With DFT (PBEsol), we obtain for antimony substituting for arsenic (Sb_As) in Cu3AsS4 (P-43m) (1 of 4 replaced) a substitution energy E_sub of -0.20 eV.